DFT results

BiTi₃ [Pm3̄n, cubic]
functional: DFT-LDA
N(E) within ~0.4 eV of EF: 1.545 states/eV per atom

Ga₃PdPt₂Mg₃ [P31m, trigonal], V_Pt×, 27-atom simulation cell
functional: r²SCAN+D3(BJ)-ATM
N(E) within ~0.4 eV of EF: 0.314 states/eV per atom